DD-r2SCAN predicts that the Cd_Ga–V_Ga pair in wurtzite GaN in No. 186 (net spin 2 μB at charge -2 and 1 μB at charge -3) (remark: the pair isn't bound at some charges; such barriers missed their lab check, and real ones can be far lower) has a classical capture barrier from the configuration-coordinate curves (electron capture at charge -2) of 0.14 eV, a Marcus capture barrier (electron capture at charge -2) of 0.17 eV and a Marcus capture barrier (hole capture at charge -3) of 1.28 eV.

r²SCAN gives the Si_Hf–Ta_Hf pair in ordered Hf0.5Zr0.5O2 in No. 7 (polar orthorhombic phase, Hf and Zr in alternate (001) planes, charge +1, C1 symmetry, local vibrational mode: the 3rd highest of 3) (remark: its lab check passed, but had no case like this; may lie within the host's longitudinal optical band) a harmonic wavenumber of 819 cm-1, a harmonic wavenumber (³⁰Si in place of ²⁸Si at the defect's Si) of 809 cm-1 and a harmonic wavenumber (¹⁸O in place of ¹⁶O at an O 1.68 Å from the defect's Si) of 810 cm-1.